Within PBE, cubic BaZrO3 (space group Pm-3m) (+1.6% biaxial strain in the (110) plane) is found to have a density of 5.948 g/cm³, a mean distance to the nearest neighbour of 2.293 Å, a shortest distance from Zr to its first shell of neighbours of 2.120 Å, a longest distance from Zr to its first shell of neighbours of 2.148 Å and a strain normal to the (110) plane of -1.057 %. Measurements on unstrained BaZrO3 (cubic perovskite, Pm-3m) find a density of 6.24 g/cm³. Within PBEsol, InGaO3 (space group R32) is found to have a density of 6.886 g/cm³, a mean distance to the nearest neighbour of 2.031 Å, a lattice constant a of 5.284 Å, a lattice constant c of 13.92 Å and a mean distance from the O site to its 4 nearest neighbours of 2.106 Å. Within rev-vdW-DF2, the zinc tin copper oxide ZnSnCu2O4 (space group I4mm) is found to have a density of 5.352 g/cm³, a mean distance to the nearest neighbour of 1.998 Å, a lattice constant a of 3.860 Å, a lattice constant c of 15.62 Å and a mean distance from the Cu site to its 4 nearest neighbours of 1.954 Å. the lead zirconium ruthenium oxide Pb2ZrRuO6 (space group Pmm2) was studied in PBE, where its density equals 8.450 g/cm³, its mean distance to the nearest neighbour equals 2.109 Å, its lattice constant a equals 4.104 Å, its lattice constant b equals 5.754 Å, its lattice constant c equals 5.848 Å and its mean distance from the Ru site to its 6 nearest neighbours equals 2.020 Å. AlLiPF (space group P63mc) was studied in PBEsol, where its density equals 2.618 g/cm³, its mean distance to the nearest neighbour equals 2.077 Å, its lattice constant a equals 4.155 Å, its lattice constant c equals 7.117 Å and its mean distance from the F site to its 4 nearest neighbours equals 2.113 Å. Within PBE, ordered Zr1.5Ti0.5N (space group Pm) is found to have a density of 6.372 g/cm³ and a mean distance to the nearest neighbour of 2.189 Å. the magnesium zinc aluminum oxide MgZnAl4O8 (space group F-43m) (-1% uniaxial strain parallel to [001]) was studied in PBE, where its density equals 3.975 g/cm³, its mean distance to the nearest neighbour equals 1.930 Å, its shortest distance from Mg to its first shell of neighbours equals 1.960 Å, its longest distance from Mg to its first shell of neighbours equals 1.960 Å and its mean transverse strain equals 0.356 %. Within PBEsol, Al (space group I4/mmm) is found to have a density of 2.454 g/cm³, a mean distance to the nearest neighbour of 2.662 Å, a lattice constant a of 2.804 Å, a lattice constant c of 9.292 Å and a mean distance from the Al site to its 7 nearest neighbours of 2.784 Å. Measurements on Al (phase not stated) find a density of 2.7 g/cm³ (4.2 K, 99.7% purity). Within PBEsol, Na3CuH4O4 (space group Cm) is found to have a density of 2.703 g/cm³, a mean distance to the nearest neighbour of 1.411 Å, a lattice constant a of 11.62 Å, a lattice constant b of 6.552 Å, a lattice constant c of 3.292 Å and a β of the conventional cell of 100.6 °. MgHgW2O8 (space group P2) was studied in PBEsol, where its density equals 8.277 g/cm³, its mean distance to the nearest neighbour equals 1.902 Å, its lattice constant a equals 4.907 Å, its lattice constant b equals 5.833 Å, its lattice constant c equals 5.052 Å and its β of the conventional cell equals 91.36 °. AlGaPSb (space group R3m) was studied in PBE, where its density equals 4.065 g/cm³, its mean distance to the nearest neighbour equals 2.469 Å, its lattice constant a equals 4.158 Å, its lattice constant c equals 20.42 Å and its mean distance from the P site to its 4 nearest neighbours equals 2.473 Å. the molybdenum vanadium nitride Mo2VN3 (space group Pmn21) was studied in PBE, where its density equals 8.132 g/cm³, its mean distance to the nearest neighbour equals 2.125 Å, its lattice constant a equals 2.840 Å, its lattice constant b equals 8.337 Å, its lattice constant c equals 4.914 Å and its mean distance from the Mo site to its 6 nearest neighbours equals 2.159 Å. the palladium silicide PdSi (space group P213) was studied in PBEsol, where its density equals 7.971 g/cm³, its mean distance to the nearest neighbour equals 2.557 Å, its lattice constant a equals 4.822 Å and its mean distance from the Pd site to its 13 nearest neighbours equals 2.768 Å. As measured, PdSi (Pnma) has a density of 7.69 g/cm³. PtTi (space group P4/mmm) was studied in PBEsol, where its density equals 13.16 g/cm³, its mean distance to the nearest neighbour equals 2.733 Å, its lattice constant a equals 3.343 Å, its lattice constant c equals 2.741 Å and its mean distance from the Ti site to its 10 nearest neighbours equals 2.735 Å. LiAuB2Si2 (space group P-3m1) was studied in PBE, where its density equals 5.769 g/cm³, its mean distance to the nearest neighbour equals 2.246 Å, its lattice constant a equals 3.451 Å, its lattice constant c equals 7.864 Å and its mean distance from the Au site to its 12 nearest neighbours equals 2.895 Å. Ti2Ta2Ru5Ni (space group P4mm) was studied in PBEsol, where its density equals 11.88 g/cm³, its mean distance to the nearest neighbour equals 2.617 Å, its lattice constant a equals 3.105 Å, its lattice constant c equals 14.82 Å and its mean distance from the Ru site to its first shell of neighbours equals 2.804 Å. Within PBE+D3(BJ), In3BiSeTe5 (space group Cm) is found to have a density of 7.039 g/cm³, a mean distance to the nearest neighbour of 2.921 Å, a lattice constant a of 17.90 Å, a lattice constant b of 4.328 Å, a lattice constant c of 7.756 Å and a β of the conventional cell of 93.88 °. HfO2 (space group P42/nmc) was studied in PBEsol, where its density equals 10.63 g/cm³, its mean distance to the nearest neighbour equals 2.061 Å, its lattice constant a equals 3.567 Å, its lattice constant c equals 5.166 Å and its shortest distance from Hf to another atom equals 2.061 Å. In the lab, HfO2 (tetragonal, P42/nmc) shows a density of 10.01 g/cm³. the strontium iron nitride Sr3FeN3 (space group P63/m) was studied in PBEsol (remark: not the ground state), where its density equals 4.648 g/cm³, its mean distance to the nearest neighbour equals 2.116 Å, its lattice constant a equals 7.528 Å, its lattice constant c equals 5.251 Å and its mean distance from the Fe site to its 3 nearest neighbours equals 1.731 Å. ZrSn2SiGe4 (space group Pm) was studied in r2SCAN, where its density equals 4.939 g/cm³, its mean distance to the nearest neighbour equals 2.547 Å, its lattice constant a equals 7.076 Å, its lattice constant b equals 4.196 Å, its lattice constant c equals 7.330 Å and its β of the conventional cell equals 90.91 °. NbSiC2 (space group Cm) was studied in LDA, where its density equals 5.411 g/cm³, its mean distance to the nearest neighbour equals 1.925 Å, its lattice constant a equals 26.88 Å, its lattice constant b equals 3.125 Å, its lattice constant c equals 5.319 Å and its β of the conventional cell equals 95.11 °. Within PBE, the tantalum vanadium carbide TaVC2 (space group R-3m) is found to have a density of 10.40 g/cm³, a mean distance to the nearest neighbour of 2.154 Å, a lattice constant a of 3.082 Å, a lattice constant c of 14.90 Å and a mean distance from the Ta site to its 6 nearest neighbours of 2.203 Å. Within r2SCAN, the ruthenium tungsten vanadium oxide Ru2WVO8 (space group Cmmm) is found to have a density of 7.489 g/cm³, a mean distance to the nearest neighbour of 1.925 Å, a lattice constant a of 6.647 Å, a lattice constant b of 6.671 Å, a lattice constant c of 5.650 Å and a mean distance from the Ru site to its 6 nearest neighbours of 2.009 Å. Within PBE, the iron zirconium oxide FeZrO3 (space group R3c) is found to have a density of 5.487 g/cm³, a mean distance to the nearest neighbour of 2.070 Å, a lattice constant a of 5.350 Å, a lattice constant c of 14.29 Å and a mean distance from the Fe site to its 6 nearest neighbours of 2.146 Å.